First-principles data

Q: What does r²SCAN, intrinsic part, bands filled at 300 K give for orthorhombic WPd<sub>2</sub> [Immm]?
A: The spin Hall conductivity (r2SCAN) is -177 ħ/e S/cm and the r2SCAN spin Hall conductivity with spin polarization parallel to the spin current is 124 ħ/e S/cm.

Task: estimate the r²SCAN, intrinsic part, bands filled at 300 K result for trigonal PbPt<sub>2</sub>Te<sub>3</sub> [P-3m1].
Answer: spin Hall conductivity (r2SCAN) 86 ħ/e S/cm and r2SCAN spin Hall conductivity with spin polarization parallel to the spin current 130 ħ/e S/cm

Q: What does r²SCAN, intrinsic part, bands filled at 300 K give for trigonal Pt<sub>3</sub>AuInBi<sub>2</sub>Te [P3m1]?
A: The spin Hall conductivity (r2SCAN) is 240 ħ/e S/cm and the r2SCAN spin Hall conductivity with spin polarization parallel to the spin current is 459 ħ/e S/cm.

Q: What does r²SCAN, intrinsic part, bands filled at 300 K give for rhombohedral BiSb<sub>3</sub> [R-3m]?
A: The spin Hall conductivity (r2SCAN) is 607 ħ/e S/cm and the r2SCAN spin Hall conductivity with spin polarization parallel to the spin current is 241 ħ/e S/cm.

Task: estimate the r²SCAN, intrinsic part, bands filled at 300 K result for tetragonal HfTaSi [P4/mbm].
Answer: spin Hall conductivity (r2SCAN) -459 ħ/e S/cm and r2SCAN spin Hall conductivity with spin polarization parallel to the spin current 180 ħ/e S/cm

Q: What does r²SCAN, intrinsic part, bands filled at 300 K give for CsCl-type OsSi?
A: The spin Hall conductivity (r2SCAN) is -269 ħ/e S/cm and the r2SCAN spin Hall conductivity with spin polarization parallel to the spin current is 0 ħ/e S/cm.

Q: What does r²SCAN, intrinsic part, bands filled at 300 K give for orthorhombic HfPo<sub>2</sub>Te<sub>3</sub> [Cmcm]?
A: The spin Hall conductivity (r2SCAN) is 212 ħ/e S/cm and the r2SCAN spin Hall conductivity with spin polarization parallel to the spin current is 283 ħ/e S/cm.

Task: estimate the r²SCAN, intrinsic part, bands filled at 300 K result for triclinic Bi<sub>7</sub>Pt<sub>10</sub>O<sub>24</sub> [P1].
Answer: spin Hall conductivity (r2SCAN) 297 ħ/e S/cm and r2SCAN spin Hall conductivity with spin polarization parallel to the spin current 338 ħ/e S/cm

Q: What does r²SCAN, intrinsic part, bands filled at 300 K give for tetragonal ThBiSb [I4/mmm]?
A: The spin Hall conductivity (r2SCAN) is 188 ħ/e S/cm and the r2SCAN spin Hall conductivity with spin polarization parallel to the spin current is 326 ħ/e S/cm.

Task: estimate the r²SCAN, intrinsic part, bands filled at 300 K result for tetragonal Ta<sub>3</sub>In<sub>5</sub>Pb<sub>2</sub>Bi<sub>5</sub> [P4/nmm].
Answer: spin Hall conductivity (r2SCAN) 447 ħ/e S/cm and r2SCAN spin Hall conductivity with spin polarization parallel to the spin current 277 ħ/e S/cm

Task: estimate the r²SCAN, intrinsic part, bands filled at 300 K result for rhombohedral Pt<sub>2</sub>TeSe [R3m].
Answer: spin Hall conductivity (r2SCAN) 57 ħ/e S/cm and r2SCAN spin Hall conductivity with spin polarization parallel to the spin current 160 ħ/e S/cm

Task: estimate the r²SCAN, intrinsic part, bands filled at 300 K result for FeB-type HfSi.
Answer: spin Hall conductivity (r2SCAN) -1003 ħ/e S/cm and r2SCAN spin Hall conductivity with spin polarization parallel to the spin current 162 ħ/e S/cm

Task: estimate the r²SCAN, intrinsic part, bands filled at 300 K result for cubic PaIrSn [F-43m].
Answer: spin Hall conductivity (r2SCAN) 15 ħ/e S/cm and r2SCAN spin Hall conductivity with spin polarization parallel to the spin current 0 ħ/e S/cm

Task: estimate the r²SCAN, intrinsic part, bands filled at 300 K result for orthorhombic Ir<sub>3</sub>Sn<sub>2</sub>Sb [Cmcm].
Answer: spin Hall conductivity (r2SCAN) 338 ħ/e S/cm and r2SCAN spin Hall conductivity with spin polarization parallel to the spin current 340 ħ/e S/cm

Q: What does r²SCAN, intrinsic part, bands filled at 300 K give for orthorhombic Ta<sub>3</sub>W<sub>2</sub>MoN<sub>4</sub> [Amm2]?
A: The spin Hall conductivity (r2SCAN) is -396 ħ/e S/cm and the r2SCAN spin Hall conductivity with spin polarization parallel to the spin current is 446 ħ/e S/cm.

Task: estimate the r²SCAN, intrinsic part, bands filled at 300 K result for orthorhombic Li<sub>2</sub>NiOsIr<sub>4</sub> [Pmm2].
Answer: spin Hall conductivity (r2SCAN) 292 ħ/e S/cm and r2SCAN spin Hall conductivity with spin polarization parallel to the spin current 271 ħ/e S/cm

Q: What does r²SCAN, intrinsic part, bands filled at 300 K give for rhombohedral Bi<sub>4</sub>Sn<sub>3</sub>Te<sub>4</sub> [R-3m]?
A: The spin Hall conductivity (r2SCAN) is 319 ħ/e S/cm and the r2SCAN spin Hall conductivity with spin polarization parallel to the spin current is 169 ħ/e S/cm.

Task: estimate the r²SCAN, intrinsic part, bands filled at 300 K result for rhombohedral Sb<sub>4</sub>Te<sub>3</sub> [R-3m].
Answer: spin Hall conductivity (r2SCAN) 701 ħ/e S/cm and r2SCAN spin Hall conductivity with spin polarization parallel to the spin current 109 ħ/e S/cm

Q: What does r²SCAN, intrinsic part, bands filled at 300 K give for trigonal Bi<sub>2</sub>Pd<sub>3</sub>Au<sub>4</sub>Te<sub>6</sub> [P-3m1]?
A: The spin Hall conductivity (r2SCAN) is 710 ħ/e S/cm and the r2SCAN spin Hall conductivity with spin polarization parallel to the spin current is 337 ħ/e S/cm.

Q: What does r²SCAN, intrinsic part, bands filled at 300 K give for Bi6Sn4Te5 [P-3m1]?
A: The spin Hall conductivity (r2SCAN) is 272 ħ/e S/cm and the r2SCAN spin Hall conductivity with spin polarization parallel to the spin current is 212 ħ/e S/cm.

Q: What does r²SCAN, intrinsic part, bands filled at 300 K give for tetragonal Ta<sub>2</sub>Se [P4/nmm]?
A: The spin Hall conductivity (r2SCAN) is -381 ħ/e S/cm and the r2SCAN spin Hall conductivity with spin polarization parallel to the spin current is 416 ħ/e S/cm.

Task: estimate the r²SCAN, intrinsic part, bands filled at 300 K result for tetragonal Pd<sub>5</sub>TlGe [P4/mmm].
Answer: spin Hall conductivity (r2SCAN) 210 ħ/e S/cm and r2SCAN spin Hall conductivity with spin polarization parallel to the spin current 101 ħ/e S/cm

Q: What does r²SCAN, intrinsic part, bands filled at 300 K give for monoclinic Ta<sub>10</sub>Sb<sub>5</sub>As<sub>2</sub>Te [Pm]?
A: The spin Hall conductivity (r2SCAN) is -791 ħ/e S/cm and the r2SCAN spin Hall conductivity with spin polarization parallel to the spin current is 154 ħ/e S/cm.